First-principles data

Task: estimate the r2SCAN+rVV10 result for the etch step (*N)SnF3 + HF(g) + H2O(g) → *NH + H2O(g) + SnF4(g) (HF breaking the last Sn-N back bond, with H2O as the proton's relay; once the site has reacted with 2 HF; Sn in place of the reacting Si atom; the site also has a dative bond to *NH; the site also has a dative bond to *NH2) on β-Si3N4(0001) with 6.0 NH2 and 6.0 NH per nm² (1.50 nm² cell).
Answer: length of the newly formed N–H bond in the product 1.02 Å